{"formula": "a-HfO2 on monolayer WSe2", "case": "W atom (bonded to 1 H at 1.86 Å and 5 Se at 2.47 to 2.57 Å; bonded to the added H; 3.2 Å into the monolayer WSe2 from the other interface) at a Se vacancy with added 2 H (charge 0; 2.0 Å into the monolayer WSe2 from the interface) in a stack", "xc": "PBEsol ΔSCF on HSE06+D3(BJ) geometries", "remark": "atoms' shifts narrowly missed their lab check; one small model of the interface", "W 4f core-level shift vs. the average line in pristine monolayer WSe2 [eV]": 0.13, "initial-state part of the W 4f shift (relative to the mean line inside the monolayer WSe2 without the defect) [eV]": 0.15, "final-state (screening) part of the W 4f shift (relative to the mean line inside the monolayer WSe2 without the defect) [eV]": -0.02}
{"formula": "orthorhombic-phase Hf0.5Zr0.5O2 layer contacted on both sides by tungsten (001)", "case": "W atom (bonded to 1 N at 1.90 Å and 9 W at 2.66 to 3.40 Å; bonded to the added N; in the electrode's outer plane that the polarization points away from) at N on O's site (1.8 Å into the orthorhombic Hf0.5Zr0.5O2 from the electrode's outer plane that the polarization points away from) in a stack", "xc": "LAK ΔSCF on r2SCAN geometries", "remark": "atoms' shifts narrowly missed their lab check; one small model of the interface", "W 4f core-level shift relative to the same atom in the defect-free structure [eV]": 0.18}
{"formula": "monoclinic-phase HfO2(010) capacitor with W(110) electrodes and 5.6 excess O atoms per nm²", "case": "W atom (bonded to 10 W at 2.57 to 3.20 Å and 2 Hf at 3.22 to 3.56 Å; 2.0 Å from the defect's centre; in the electrode's outer plane) at an O vacancy (1.9 Å into the monoclinic HfO2(010) from the electrode's outer plane) in a stack", "xc": "PBEsol ΔSCF on r2SCAN geometries", "remark": "atoms' shifts narrowly missed their lab check; one small model of the interface", "W 4f core-level shift relative to the same atom in the defect-free structure [eV]": -0.41, "W 4f initial-state shift referenced to the same atom without the defect [eV]": -0.42, "final-state contribution to the W 4f core-level shift relative to the same atom without the defect [eV]": 0.01}
{"formula": "monoclinic HfO2", "sg": "P21/c", "case": "Si on Hf's site next to W on Hf's site, charge +2, atom: W with 7 O at 1.87 to 2.22 Å, part of the defect", "xc": "r2SCAN ΔSCF", "remark": "such values missed their lab check, which had only other elements", "ΔEB(W 4f) relative to W_Hf (q = +2) [eV]": -0.36, "initial-state W 4f binding-energy shift with respect to the W_Hf defect with charge +2 [eV]": -0.41, "final-state screening term in ΔEB(W 4f) relative to W_Hf(q = +2) [eV]": 0.05}